Simulation summary

| Compound | System | Functional | Reacting Mo-C distance at the transition state (shorter of two) [Å] | Reacting Mo-C distance at the transition state (longer of two) [Å] |
|---|---|---|---|---|
| clean Mo(110) | reaction Mo(CO)6 → Mo(CO)5* + CO* at a full inhibitor layer of benzenethiol (bound by PhSH → C6H5* + S* + ½ H2; 2.0 per nm²), 1.54 nm² cell | r2SCAN+rVV10 | 2.04 | 2.52 |